First-principles data

α-cristobalite SiO2(101) with 4.9 single silanols per nm², loss peak (mostly the O-H stretch of weakly hydrogen-bonded OH bonded to B) in the infrared difference spectrum (after less before, reacting groups only, field normal to the surface, 20 cm-1 line width) of the step B-O-H* + HfCl4 → B-O-HfCl3* + HCl (earlier: BCl3 binds at O-H and loses Cl as HCl, then H2O replaces the grafted group's Cl with OH, releasing HCl (twice)), 1.6 nm² cell by r2SCAN+rVV10 (remark: not checked against measurements; the product may have lower forms) → infrared intensity lost (per cell, as that of one line of the same height) 37 km/mol
amorphous Si₃N₄ at surface coverages of 4.3 nm⁻² for NH₂ and 4.3 nm⁻² for NH, loss peak (mostly the symmetric N-H stretch of NH2 bonded to Si) in the infrared difference spectrum (after less before, reacting groups only, field normal to the surface, 20 cm-1 line width) of the step N-H* + HfCl4 → N-HfCl3* + HCl, 1.2 nm² cell by r2SCAN+rVV10 (remark: not checked against measurements; one small patch, and a learned potential made the glass; the product may have lower forms) → infrared intensity lost (per cell, as that of one line of the same height) 2.1 km/mol
aminated monoclinic HfO2(001), with 3.8 bridging NH2 and 3.8 bridging OH per nm², loss peak (mostly the bend of OH bonded to two Hf) in the infrared difference spectrum (after less before, reacting groups only, field normal to the surface, 20 cm-1 line width) of the step N-H* + HfCl4 → N-HfCl3* + HCl, 1.1 nm² cell by r2SCAN+rVV10 (remark: not checked against measurements; the product may have lower forms) → infrared intensity lost (per cell, as that of one line of the same height) 1.3 km/mol
clean (110) surface of molybdenum, loss peak (mostly the antisymmetric deformation of CH3 bonded to N) in the infrared difference spectrum (after less before, reacting groups only, field normal to the surface, 20 cm-1 line width) of the step NMe2* → MeN=CH2* + H* (earlier: NMe2 is adsorbed alone), 1.1 nm² cell by r2SCAN+rVV10 (remark: not checked against measurements; the product may have lower forms) → infrared intensity lost (per cell, as that of one line of the same height) 7.9 km/mol